Computed values

compound; space group; system; functional; remark; result
CuAu-ordered CuInS2; P-4m2; Re substituting for In, 1 in 8; B3LYP; -; calculated energy gap between occupied and unoccupied states 1.059 eV
tetragonal Mg6LaIn2; P4/mmm, tetragonal; neutral vacancy on the La sublattice (V_La), 36-atom cell, chemical potentials of the pure elements; HSE06 hybrid DFT; doubtful: it includes the strain energy of another functional's geometry; formation energy 3.54 eV
WRh3; P63/mmc; Sn substituting for W, 1 in 6; r2SCAN meta-GGA; -; N(E) within ~0.4 eV of E_F 0.681 states/eV per atom
Ru3CoAl4; -; (100) slab, approx. thickness: 8 Å, orientation: {110} (parent cubic basis), substitution: Cu for outermost Al; HSE06 hybrid DFT; -; "N(E) within ~0.2 eV of E_F 0.230 states/eV per atom; spin polarization near E_F -15.91 %; maximum local spin moment 2.030 Bohr magnetons"
Sn3TeSe3; P21/m; (001) surface, 11.6 Å film; r2SCAN meta-GGA; -; work function 4.59 eV
monoclinic Ca2Ag7AuP4; Pm, monoclinic; -; r2SCAN meta-GGA; -; "mean interatomic distance between silver and its 9 nearest neighbouring atoms 2.830 Å; mean interatomic distance between gold and its 9 nearest neighbouring atoms 2.860 Å"
scheelite-type CaMoO4; -; Ge incorporated on the O sublattice (Ge_O), 1 of 16 replaced; PBEsol+DMFT; -; "largest screened d-shell local moment in the paramagnetic phase 0.158 Bohr magnetons; maximum instantaneous local moment of a d shell 1.601 Bohr magnetons"
tetragonal ordered Sn0.8Ge0.2Te; I4, tetragonal; (100) slab, 14.7 Å thick layer; DFT-LDA; doubtful: it includes the strain energy of another functional's geometry; surface energy γ 0.36 J/m2
monoclinic Mg2AuGa2; C2/m, monoclinic; Al incorporated on the Mg sublattice (Al_Mg) (9-fold site), 1 of 12 replaced; r2SCAN meta-GGA; -; "unit-cell edge length a 9.792 Å; length of lattice vector b 3.611 Å; lattice parameter c 11.19 Å; avg. dopant–NN distance (9 neighbors) 2.927 Å; relative change in volume per atom -0.551 %"
FePt2Ni; -; (100) slab, around 9 angstroms thick, outermost iron swapped out for ruthenium; HLE17; -; net magnetic moment μ 1.11 μB/atom
chalcopyrite CuAlTe2; -; Zn incorporated on the Cu sublattice (Zn_Cu), 1 of 8 replaced; PET-OMat-S (machine-learned potential); -; substitution energy 0.14 eV
trigonal SnGe14C; P3m1, trigonal; neutral vacancy on the C sublattice (V_C), 64-atom host supercell; r2SCAN meta-GGA; -; "average outward displacement of the defect's nearest neighbors -0.508 Å; maximum displacement of a host atom from its unrelaxed position 0.513 Å"
cubic ScPtAgZn; F-43m, cubic; (110) slab, 9.0 Å thick layer; DFT (PBEsol); doubtful; N(E) within ~0.2 eV of E_F 0.480 states/eV per atom
VMoF6; R-3; (10-10) surface, 7.4 Å film; HSE06 hybrid DFT; -; calculated band gap 1.65 eV
triclinic MgBi2F12; P-1, triclinic; -; r2SCAN+D3(BJ); -; "unit-cell edge length a 5.035 Å; length of lattice vector b 5.452 Å; lattice parameter c 8.666 Å"
monoclinic Hf2CuGe; P2_1/m, monoclinic; (001) slab, 14.0 Å thick layer; HSE06 hybrid DFT; -; work function 3.41 eV